We ran r2SCAN+rVV10 on the reaction C5H13O2Si* + H2O → C5H14O3Si + H* at a full inhibitor layer of trimethoxy(propyl)silane (bound by Si(nPr)(OMe)3 + H* → SiC5H13O2* + CH4O; 2.8 per nm²) on amorphous SiO2 surface bearing 4.1 OH groups per nm² (1.45 nm² cell) (remark: one patch of a glass that a learned potential made; the slab has a lower form) and found that its Si-O distance at the transition state (a bond that the reaction forms) is 1.77 Å, its H-O distance at the transition state (a bond that the reaction forms) is 1.35 Å, its O-H distance at the transition state (a bond that the reaction breaks) is 1.08 Å, its Si-O distance at the transition state (a bond that the reaction breaks) is 2.15 Å, its lower bound on the transition state's imaginary frequency is 445 cm-1 and its zero-point correction to the transition-state energy (relative to the separated reactants) is 0.02 eV.

We ran r2SCAN+rVV10 on the etch step (*Si)2(*SiH)SiH + H2O(g) → (*Si)(*SiH)SiH(OH) + *SiH (H2O breaking the Si-Si back bond) on H-terminated Si(100)-(2×1), one H per dimer atom (1.18 nm² cell) and found that its Si-O distance at the transition state (a bond that the reaction forms) is 1.83 Å, its Si-H distance at the transition state (a bond that the reaction forms) is 1.98 Å, its O-H distance at the transition state (a bond that the reaction breaks) is 1.08 Å, its Si-Si distance at the transition state (a bond that the reaction breaks) is 3.05 Å and its lower bound on the transition state's imaginary frequency is 361 cm-1.

When the reaction SiMe3(OMe) → SiMe3* + OMe* (SiMe3(OMe) = methoxytrimethylsilane) on Cu(111) (clean surface) (0.88 nm² cell) is calculated with r2SCAN+rVV10, the Si-O distance at the transition state (a bond that the reaction breaks) is 2.10 Å and the lower bound on the transition state's imaginary frequency is 139 cm-1.

We ran r2SCAN+rVV10 on the reaction SiMe3(NMe2) → SiMe3* + NMe2* (SiMe3(NMe2) = (dimethylamino)trimethylsilane) on bare amorphous Al2O3 surface (1.11 nm² cell) (remark: one patch of a glass that a learned potential made) and found that its Si-O distance at the transition state (a bond that the reaction forms) is 1.88 Å, its N-Al distance at the transition state (a bond that the reaction forms) is 1.88 Å, its Si-N distance at the transition state (a bond that the reaction breaks) is 2.09 Å, its lower bound on the transition state's imaginary frequency is 52 cm-1 and its zero-point correction to the transition-state energy (relative to the separated reactants) is 0.07 eV.